First-principles data

1. tetragonal intermetallic NbAuZn in P4/nmm: r2SCAN modulus of rigidity 41.1 GPa, modulus of elasticity in tension 113 GPa, ν 0.37, crystallographic density D_x 12 g cm⁻³, bulk modulus 150 GPa, universal anisotropy index (5G_V/G_R + K_V/K_R − 6) 0.97
2. rhombohedral rhodium platinum germanide (RhPt2Ge3) in R-3c: r2SCAN modulus of rigidity 53.1 GPa, modulus of elasticity in tension 144 GPa, ν 0.36, crystallographic density D_x 11.8 g cm⁻³, bulk modulus 169 GPa, universal anisotropy index (5G_V/G_R + K_V/K_R − 6) 2.3
3. tetragonal intermetallic Y4HfRh5 in P4/mmm: r2SCAN modulus of rigidity 36.4 GPa, modulus of elasticity in tension 99.9 GPa, ν 0.37, crystallographic density D_x 8.98 g cm⁻³, bulk modulus 128 GPa, universal anisotropy index (5G_V/G_R + K_V/K_R − 6) 0.19
4. monoclinic intermetallic PdAu3Al in C2/m: r2SCAN modulus of rigidity 32.6 GPa, modulus of elasticity in tension 91.0 GPa, ν 0.40, crystallographic density D_x 14.7 g cm⁻³, bulk modulus 143 GPa, universal anisotropy index (5G_V/G_R + K_V/K_R − 6) 0.74